Computed values

Ni$_{11}$Ge$_{2}$Se$_{4}$ in P4mm, No. 99, under biaxial strain of -2.4% in the (001) plane by LDA => electronic density of states near the Fermi level (within about 0.4 eV) 0.673 states/eV per atom
Mo3Nb3Al2C4 in P-3m1, -1% uniaxial strain along [11-20] by LAK => electronic density of states near the Fermi level (within about 0.4 eV) 0.481 states/eV per atom, elastic strain energy 1.383 meV atom⁻¹, stress along the uniaxial loading direction (positive for tension) -3.335 GPa
NbMoCu$_{3}$Al$_{3}$ intermetallic in Pm, No. 6, shear strain of +4.5% between the [100] and [010] directions by SCAN => electronic density of states near the Fermi level (within about 0.4 eV) 0.514 states/eV per atom
ordered W$_{0.25}$Mo$_{0.75}$N in P2/m, No. 10 by PBE (remark: doubtful: the cells may differ in a second way, such as a distortion that only some of them made, so their differences needn't come from the stated change) => electronic density of states near the Fermi level (within about 0.4 eV) 0.474 states/eV per atom, energy difference ΔE with respect to the P63mc ordered configuration 11.00 meV atom⁻¹
Mo$_{3}$TiSe$_{4}$Te$_{4}$ in Pm, No. 6, biaxially strained by +2.4% in the (001) plane, cell otherwise fixed by rev-vdW-DF2 => electronic density of states near the Fermi level (within about 0.4 eV) 0.522 states/eV per atom, half-trace of the in-plane stress tensor (compression negative) 3.470 GPa
ordered CoS$_{0.5}$Se$_{0.5}$ in P2$_{1}$/m, No. 11 by PBE => electronic density of states near the Fermi level (within about 0.4 eV) 0.900 states/eV per atom
cobalt iodide in C2/m, No. 12 by LDA => electronic density of states near the Fermi level (within about 0.4 eV) 1.206 states/eV per atom, spin polarisation in the vicinity of the Fermi level -15.93 %, highest spin moment of any atom 1.769 Bohr magnetons
Mn$_{3}$IrN (manganese iridium nitride) in P$\bar{4}$m2, No. 115, [100] axis strained by -2.4%, remaining dimensions unchanged by PBE => electronic density of states near the Fermi level (within about 0.4 eV) 0.657 states/eV per atom, highest spin moment of any atom 2.646 Bohr magnetons, elastic strain energy 7.938 meV atom⁻¹, stress along the uniaxial loading direction (positive for tension) -9.206 GPa
ordered NiSi$_{0.125}$Ge$_{0.875}$ in Pm, No. 6 by LDA (remark: doubtful: the average over energy may be far from the value at the Fermi level itself, and can even change the other way) => electronic density of states near the Fermi level (within about 0.4 eV) 0.302 states/eV per atom
Sn2WMoS8 in Pmm2 by LDA => electronic density of states near the Fermi level (within about 0.4 eV) 0.389 states/eV per atom
Mn$_{2}$Ba$_{2}$Sb$_{2}$O in P6$_{3}$/mmc, No. 194, under biaxial strain of +2% in the (0001) plane by PBEsol => electronic density of states near the Fermi level (within about 0.4 eV) 0.461 states/eV per atom, spin polarisation in the vicinity of the Fermi level -44.14 %, highest spin moment of any atom 4.077 Bohr magnetons, elastic strain energy 6.334 meV atom⁻¹, half-trace of the in-plane stress tensor (compression negative) 1.947 GPa
ordered Ni$_{2}$Ge$_{0.5}$Si$_{0.5}$ in Pmn2$_{1}$, No. 31, +2% [010] uniaxial strain by PBEsol => electronic density of states near the Fermi level (within about 0.4 eV) 0.422 states/eV per atom, elastic strain energy 1.437 meV atom⁻¹, stress along the uniaxial loading direction (positive for tension) 1.900 GPa
ordered VTa$_{0.5}$Nb$_{0.5}$O$_{4}$ in Immm, No. 71, +1.6% [001] uniaxial strain by rSCAN => electronic density of states near the Fermi level (within about 0.4 eV) 0.385 states/eV per atom, spin polarisation in the vicinity of the Fermi level 90.75 %, highest spin moment of any atom 1.781 Bohr magnetons
Ru$_{5}$Co intermetallic in P$\bar{3}$m1, No. 164, under biaxial strain of +3% in the (0001) plane by r²SCAN => electronic density of states near the Fermi level (within about 0.4 eV) 0.964 states/eV per atom, spin polarisation in the vicinity of the Fermi level -10.56 %, highest spin moment of any atom 1.770 Bohr magnetons
Cu$_{15}$Al$_{4}$ intermetallic in P4/mmm, No. 123, under biaxial strain of +4.5% in the (001) plane by PBE => electronic density of states near the Fermi level (within about 0.4 eV) 0.308 states/eV per atom
Mn$_{2}$Ti Laves phase by PBEsol => electronic density of states near the Fermi level (within about 0.4 eV) 1.289 states/eV per atom
W3Mo3Co7 in R3m, +3% uniaxial strain along [0001] by PBEsol => electronic density of states near the Fermi level (within about 0.4 eV) 1.188 states/eV per atom, spin polarisation in the vicinity of the Fermi level -4.66 %, highest spin moment of any atom 0.875 Bohr magnetons, elastic strain energy 15.94 meV atom⁻¹, stress along the uniaxial loading direction (positive for tension) 13.39 GPa
silver antimony telluride in P4$_{2}$/mmc, No. 131 by r²SCAN+rVV10 => electronic density of states near the Fermi level (within about 0.4 eV) 0.430 states/eV per atom
hexagonal NiMg$_{2}$ in P6$_{2}$22, No. 180, under biaxial strain of +2.4% in the (11$\bar{2}$0) plane by LDA => electronic density of states near the Fermi level (within about 0.4 eV) 0.535 states/eV per atom
TiMoN2 in P3m1, -4.5% biaxial strain in the (10-10) plane, other dimensions held by SCAN => electronic density of states near the Fermi level (within about 0.4 eV) 0.363 states/eV per atom
VNb2TaO8 in P2/m, -1% uniaxial strain along [100] by BLYP (remark: doubtful) => electronic density of states near the Fermi level (within about 0.4 eV) 0.466 states/eV per atom, spin polarisation in the vicinity of the Fermi level 31.32 %, highest spin moment of any atom 1.909 Bohr magnetons
MnFe2Pt3Ni6 in Pmm2, +2.4% biaxial strain in the (100) plane by LAK => electronic density of states near the Fermi level (within about 0.4 eV) 0.438 states/eV per atom, spin polarisation in the vicinity of the Fermi level -37.56 %, highest spin moment of any atom 3.856 Bohr magnetons
Mn$_{3}$Cr$_{3}$O$_{8}$ (manganese chromium oxide) in R$\bar{3}$m, No. 166 by PBE (remark: not the ground state) => electronic density of states near the Fermi level (within about 0.4 eV) 0.213 states/eV per atom, spin polarisation in the vicinity of the Fermi level 74.27 %, highest spin moment of any atom 3.869 Bohr magnetons
NbMo3S8 in Imm2, +2.4% biaxial strain in the (010) plane, other dimensions held by LDA (remark: doubtful) => electronic density of states near the Fermi level (within about 0.4 eV) 0.235 states/eV per atom
Ru$_{2}$Co$_{2}$PdSi$_{10}$ (ruthenium cobalt palladium silicide) in R3m, No. 160 by PBEsol => electronic density of states near the Fermi level (within about 0.4 eV) 0.365 states/eV per atom
CoNiSi4 in C2/m, +2.25% shear strain between [010] and [001] by PBE => electronic density of states near the Fermi level (within about 0.4 eV) 0.202 states/eV per atom, elastic strain energy 1.710 meV atom⁻¹, tangential stress 1.821 GPa
ordered W$_{0.375}$Mo$_{0.625}$N in Cm, No. 8, under biaxial strain of +3% in the (001) plane by PBE => electronic density of states near the Fermi level (within about 0.4 eV) 0.367 states/eV per atom, elastic strain energy 25.96 meV atom⁻¹, half-trace of the in-plane stress tensor (compression negative) 12.82 GPa
Hf$_{3}$Ti$_{2}$MoN$_{6}$ (hafnium titanium molybdenum nitride) in Pm, No. 6, biaxially strained by -2.4% in the (010) plane, cell otherwise fixed by PBEsol => electronic density of states near the Fermi level (within about 0.4 eV) 0.359 states/eV per atom, elastic strain energy 27.57 meV atom⁻¹, half-trace of the in-plane stress tensor (compression negative) -18.47 GPa
AlTa$_{3}$C$_{2}$ MAX phase, under biaxial strain of -2% in the (0001) plane by WC => electronic density of states near the Fermi level (within about 0.4 eV) 0.159 states/eV per atom
ZrCo$_{6}$Ge$_{6}$ (zirconium cobalt germanide) in P6/mmm, No. 191, biaxially strained by +3% in the (0001) plane, cell otherwise fixed by LDA => electronic density of states near the Fermi level (within about 0.4 eV) 0.865 states/eV per atom
SrAlSn in P63/mmc by LAK => electronic density of states near the Fermi level (within about 0.4 eV) 0.206 states/eV per atom
W$_{3}$VS$_{8}$ (tungsten vanadium sulfide) in Pmm2, No. 25, -1.6% [100] uniaxial strain by PBE+D3(BJ) => electronic density of states near the Fermi level (within about 0.4 eV) 0.237 states/eV per atom, elastic strain energy 3.308 meV atom⁻¹, stress along the uniaxial loading direction (positive for tension) -3.853 GPa